Simulation summary

Compound & System & Theory & Remark & Result \\
\hline
the reaction Rh(C2H4)2(acac)* → Rh(C2H4)(acac)* + C2H4* on Rh(211) precovered with 4.5 Si per nm² & 1.78 nm² cell, acac: acetylacetonate & harmonic transition-state theory on r2SCAN+rVV10//rev-vdW-DF2 & the same calculation in rev-vdW-DF2 missed its lab check on clean surfaces' barriers; the slab's lower magnetic state isn't used; may be too fast, as any rise to the separated fragments isn't counted & log10 k_fwd (s⁻¹) at 200 °C 5.0; log10 k_fwd (s⁻¹) at 300 °C 6.5; log10 k_fwd (s⁻¹) at 400 °C 7.5; log10 of the reaction probability per gas-surface collision at 300 °C 0.0 \\
the reaction Ni(CH2CHCH2)(Cp)* → Ni(CH2CHCH)(Cp)* + H* on Al/Ni-terminated NiAl(110) precovered with 4.3 C2H5 per nm² & 0.94 nm² cell & harmonic transition-state theory on rev-vdW-DF2 & this method missed its lab check on clean surfaces' barriers; the layer rearranges into a higher form than its reference, and a lower one may exist; may be too fast, as any rise to the separated fragments isn't counted & log10 k_fwd (s⁻¹) at 200 °C -0.7; log10 k_fwd (s⁻¹) at 300 °C 1.5; log10 k_fwd (s⁻¹) at 400 °C 3.1; common logarithm of the reaction probability per surface collision from the gas phase at 300 °C, layer blocking not included -12.3 \\
Si3H8* → SiH3SiH2SiH2* + H* step on Si-terminated t-MoSi2(112) at a C6H6 precoverage of 1.8 nm⁻² & in-plane cell area 1.65 nm² & harmonic transition-state theory on RPBE//rev-vdW-DF2 & the reactant is unbound in this method, so this means little & log10 k_fwd (s⁻¹) at 200 °C 4.9; log10 k_fwd (s⁻¹) at 300 °C 6.1; log10 k_fwd (s⁻¹) at 400 °C 6.9 \\
decomposition of surface-bound CH3CH2I to surface-bound CH3CHI and H on Ir(111) with 2.9 coadsorbed CH2CHCH2 per nm² & in-plane cell area 1.03 nm² & harmonic transition-state theory on optB88-vdW//rev-vdW-DF2 & the same calculation in rev-vdW-DF2 missed its lab check on clean surfaces' barriers; the layer rearranges into a higher form than its reference, and a lower one may exist & log10 k_fwd (s⁻¹) at 200 °C 1.2; log10 k_fwd (s⁻¹) at 300 °C 3.1; log10 k_fwd (s⁻¹) at 400 °C 4.4; log10 of the site-normalized backward rate constant in s⁻¹ at unit coverages, 300 °C 3.3 \\
elementary step Ru(acac)3* → Ru(CH3C(O)CHC(CH2)O)(acac)2* + H* on Ru(10-15) with 4.1 CH3 nm⁻² preadsorbed & 1.69 nm² cell, acac: acetylacetonate & harmonic transition-state theory on RPBE//rev-vdW-DF2 & may be too fast, as any rise to the separated fragments isn't counted; the reactant is unbound in this method, so this means little & log10 k_fwd (s⁻¹) at 200 °C 1.7; log10 k_fwd (s⁻¹) at 300 °C 3.5; log10 k_fwd (s⁻¹) at 400 °C 4.8 \\
reaction Mo(CH2CHCH2)Cp(CO)2* + O* → Mo(CH2CHCH2)(CO)2* + cyclo[CH(O)CHCHCHCH]* on Mo(110) precovered with 9.1 O per nm² & in-plane cell area 1.75 nm² & harmonic transition-state theory on RPBE//rev-vdW-DF2 & the layer rearranges into a higher form than its reference, and a lower one may exist; the barrier may be too low, as DFT didn't follow the whole path; only an estimate, as no saddle converged; may be too fast, as any rise to the separated fragments isn't counted & log₁₀(k1/s⁻¹), forward step, per site with θ = 1 for each adsorbed reactant, T = 200 °C -25.0; log₁₀(k1/s⁻¹), forward step, per site with θ = 1 for each adsorbed reactant, T = 300 °C -18.1; log₁₀(k1/s⁻¹), forward step, per site with θ = 1 for each adsorbed reactant, T = 400 °C -13.3 \\